Cs2Ag2ZrSe4 [C222]
functional: r²SCAN
r2SCAN band gap without spin-orbit coupling: 2.26 eV

Rb2Tl2CdBr6 [C2/m]
functional: r²SCAN
r2SCAN band gap without spin-orbit coupling: 3.30 eV

ScSi4B18C [C2/m]
functional: r²SCAN
r2SCAN band gap without spin-orbit coupling: 1.12 eV

CsNa2CuCl4 [Cmcm]
functional: r²SCAN
r2SCAN band gap without spin-orbit coupling: 2.98 eV

Ca2Zn(BO3)2 [C2/m]
functional: r²SCAN
r2SCAN band gap without spin-orbit coupling: 4.82 eV

Cs2BaCeO4 [P2/m]
functional: r²SCAN
r2SCAN band gap without spin-orbit coupling: 2.30 eV

KLaAg2Sb2 [P-3m1]
functional: r²SCAN
r2SCAN band gap without spin-orbit coupling: 0.16 eV

CuAuS4 [P21/m]
functional: r²SCAN
r2SCAN band gap without spin-orbit coupling: 0.61 eV

SrS2O6 [R3]
functional: r²SCAN
r2SCAN band gap without spin-orbit coupling: 6.06 eV

SrSiTeO6 [P-31c]
functional: r²SCAN
r2SCAN band gap without spin-orbit coupling: 4.30 eV

Ba2As2O5 [P21/c]
functional: r²SCAN
r2SCAN band gap without spin-orbit coupling: 3.38 eV

Na2PH [Cmcm]
functional: r²SCAN
r2SCAN band gap without spin-orbit coupling: 1.91 eV

C4H8CaO10P2 [P2/c]
functional: r²SCAN
r2SCAN band gap without spin-orbit coupling: 5.64 eV

Tl2Ag2PtO6 [C2/m]
functional: r²SCAN
r2SCAN band gap without spin-orbit coupling: 0.58 eV

KSnSe3 [P-1]
functional: r²SCAN
r2SCAN band gap without spin-orbit coupling: 1.03 eV

CsRbAgCl3 [P21/m]
functional: r²SCAN
r2SCAN band gap without spin-orbit coupling: 3.29 eV